Calculated properties

r2SCAN with spin–orbit coupling predicts that Mg2InSbN4 [Pmn2_1, #31] has a 900 K thermoelectric power (TEP) without doping of -737 μV/K.

r2SCAN with spin–orbit coupling predicts that 6R-CaSi2 [R-3m, #166] (remark: The undoped crystal's own electrons and holes change the coefficient by 10 μV/K or more up to 10²¹ per cm³ at 300 K, up to 10²¹ at 600 K and up to 10²¹ at 900 K, and the second set's often at heavier doping and lower temperature too. Those values, of which some even have their sign reversed, hang on the overlap, and on giving electrons and holes the same relaxation time. r2SCAN can close a real gap. HSE06 gives these bands no gap) has a 300 K thermoelectric power (TEP) without doping of -11 μV/K, a 600 K thermoelectric power (TEP) without doping of -20 μV/K and a 900 K thermoelectric power (TEP) without doping of -28 μV/K.

r2SCAN with spin–orbit coupling predicts that BiCdSe2I [C2/m] (remark: The undoped crystal's own electrons and holes change the coefficient by 10 μV/K or more up to 10¹⁸ per cm³ at 900 K, and the second set's often at heavier doping and lower temperature too. Those values hang on the gap, and on giving electrons and holes the same relaxation time. r2SCAN usually makes a gap too narrow. HSE06 gives these bands a gap of 1.58 eV) has a 600 K thermoelectric power (TEP) without doping of -393 μV/K and a 900 K thermoelectric power (TEP) without doping of -238 μV/K.

r2SCAN with spin–orbit coupling gives CoB [Pnma, #62] (remark: The undoped crystal's own electrons and holes change the coefficient by 10 μV/K or more up to 10²¹ per cm³ at 300 K, up to 10²¹ at 600 K and up to 10²¹ at 900 K, and the second set's often at heavier doping and lower temperature too. Those values, of which some even have their sign reversed, hang on the overlap, and on giving electrons and holes the same relaxation time. r2SCAN can close a real gap. HSE06 gives these bands a gap of 0.11 eV) an intrinsic Saa(300 K) of 9 μV/K, an intrinsic Saa(600 K) of -30 μV/K, an intrinsic Saa(900 K) of -56 μV/K, an undoped thermopower at 300 K with ∇T along b of 39 μV/K, an undoped thermopower at 600 K with ∇T along b of 31 μV/K and an undoped thermopower at 900 K with ∇T along b of 16 μV/K.